Calculated properties

formula; symmetry; system; functional; remark; result
interstitial H in amorphous Ga-Zn-O with an Ga/Zn atomic ratio of 1/1; -; N = 162 atoms, sample 1; HISS + transition-state theory with r²SCAN prefactors; "a learned potential made the glass; the activation energy is too high, to judge by measurements"; "lg(D / cm² s⁻¹) at 100 °C, Fermi level at E_C, with trapping at charge -1 -30.4; lg(D / cm² s⁻¹) at 200 °C, Fermi level at E_C, with trapping at charge -1 -24.0; lg(D / cm² s⁻¹) at 300 °C, Fermi level at E_C, with trapping at charge -1 -19.9; lg(D / cm² s⁻¹) at 400 °C, Fermi level at E_C, with trapping at charge -1 -16.9"
H-transfer step from adsorbed CH2CCH2 to the Mo(111) surface, CH2CCH2* → CH2CCH* + H*; -; -; rev-vdW-DF2; not checked against measurements; reaction energy E_rxn, non-interacting separate adsorbates -0.79 eV
aqueous [HfF(H2O)7]³⁺; -; dodecahedral, singlet; B3LYP-D4/C-PCM with no outer waters; -; harmonic frequency of the highest-energy normal mode 3821 1/cm
appearance of F⁺ from gaseous IrF(CO) under electron impact (co-products: Ir(CO) + 2 e⁻); -; -; PBE0-D3(BJ)//ωB97X-D3(BJ); not checked against measurements; E_th (thermochemical, 0 K) 21.61 eV
W5Si3; I4/mcm, tetragonal; native tungsten interstitial, most stable open-site configuration found, dumbbells excluded; r2SCAN; -; "relaxation volume in a 128-site supercell 25.3 Å³; Bader charge of the W interstitial -0.47 e"
As substituted on the Si site in the B20 CoSi(001)/O-terminated low-quartz SiO2(0001) coincidence interface; -; substituting at the Si site of greatest compression, areal density one solute per 1.54 nm², 8:7 cell matching, rotation angle 0°, SiO2 in-plane strains of 2.9% and 1.8%; r2SCAN; "not checked against measurements; an idealized interface, with no sites tried inside the SiO2; the partner has distorted; the host has moments that may be an artifact; the interface was relaxed in a higher electronic state"; solute segregation energy, referenced to a substitutional site in bulk CoSi (negative values favour segregation) -0.20 eV
amorphous Si3N4 with NH2 and NH surface densities of 4.3 and 4.3 nm⁻², respectively; -; "surface N atom (bonded to H and 2 Si, and to B of the adsorbate; donating an H bond to N; 1.0 Å below the adsorbate-free surface's top heavy atom) beside intact adsorbed BCl3, surface concentration Γ = 0.86 nm⁻²"; r²SCAN+rVV10; "one small patch, and a learned potential made the glass; the surface is metastable, as it has a lower form"; "nitrogen–hydrogen bond length 1.03 Å; nitrogen–silicon bond length 1.86 Å; d(N–B_ads) 1.55 Å; H-to-acceptor separation in the H bond donated to nitrogen 2.32 Å"
Cu2O(100) with 5.6×10¹⁴ cm⁻² bridging OH (copper native oxide model); -; "reaction [C4H9O3P]H* + MoCl5 → [C4H9O3P]MoCl4* + HCl at a full inhibitor layer of butylphosphonic acid (bound by BuPO3H2 + OH* → PC4H10O3* + H2O; 5.6 per nm²), surface cell area 1.43 nm², p = 10 Pa"; transition-state theory on HSE06-D3(BJ)//r²SCAN+rVV10; "not checked against measurements; from a constrained structure, not a true saddle; with estimated vibrations"; log10 of the reaction probability at 400 °C -35.8
pyridine adsorbed on bare rutile SnO2(110); -; coverage 0.78 per nm², intact; r²SCAN+rVV10; depends on the slab's thickness; adsorption energy E_ads (negative = exothermic) -2.06 eV
step Nb(CH3)2* + H* → Nb(CH3)* + CH4* on NbSi2(10-12) with Si termination; -; -; RPBE//rev-vdW-DF2; "a bond is so stretched that an adsorbate may be little more than its pieces; the surface itself rearranges; the saddle is only one stage's, and another may be higher; the path may not begin at the reactant's pose; DFT didn't follow the whole path"; E_act vs. separately adsorbed reactants 0.97 eV
organosilicate glass (SiCOH) with CH2 as a quarter of its bridges (modelled as Si32C16O48H32); -; one N2 molecule, at one cell's bottleneck, in a ring of 8 Si, 2 C and 6 O atoms, centred 1.65 Å from the nearest atom of the undisturbed glass, closest contact N to H 2.45 Å; rev-vdW-DF2 on r²SCAN+rVV10 geometries; "not checked against measurements; the glass is a bond-switching model"; "permeation barrier (highest point on the lowest-barrier path through the glass, relative to the free gas) 0.69 eV; E_a for diffusion (highest transition state on the easiest route through the glass vs. the most stable site) 0.95 eV"
F-transfer step from adsorbed Al(CH3)2F to the Rh(111) surface, Al(CH3)2F* → Al(CH3)2* + F*; -; -; r²SCAN+rVV10//rev-vdW-DF2; "this method puts whole depositions too far uphill; the slab's lower magnetic state isn't used"; reaction energy E_rxn, non-interacting separate adsorbates 1.42 eV